## GaFe4Ti3(110) surface (P4/mmm), 4.1-Å-thick slab
PBEsol+SOC results
remark: doubtful
magnetic moment: 0.51 μB/atom

## Rh3MnZr4(110) surface (P4/mmm), 11.4-Å-thick slab
PBEsol results
magnetic moment: 0.12 μB/atom

## AuCu3-type Al3U
PBEsol+SOC results
remark: not the ground state
magnetic moment: 0.44 μB/atom

## NiBa2N2(001) surface (I4/mmm), 12.6-Å-thick slab
PBEsol results
magnetic moment: 0.39 μB/atom

## MnAl2 (Fddd), (010) surface, 3.9 Å film
PBEsol results
magnetic moment: 0.92 μB/atom

## Ir2CoZn, (100) film, about 9 Å thick
HSE06 results
magnetic moment: 0.49 μB/atom

## Ni9Lu2Mg (R3m)
r2SCAN results
remark: doubtful
magnetic moment: 0.25 μB/atom

## VTeI (P21/m), sheet, 1 layer
LDA results
magnetic moment: 0.67 μB/atom

## Cu2Ag3Co (C2/m)
HSE06 results
magnetic moment: 0.33 μB/atom

## Zn3NiZr2, film, in (10-10) orientation,, around 9 Å in thickness, indices relative to the ordered structure's axes, outermost Zn exchanged for Hg
HSE06 results
magnetic moment: 0.32 μB/atom

## GaIn2Fe13 (Amm2)
r2SCAN results
magnetic moment: 2.15 μB/atom

## Al5Co4Ru, film, in (101) orientation,, film thickness ~11 Å, {510}-oriented with respect to the parent cubic axes
PBEsol results
magnetic moment: 0.16 μB/atom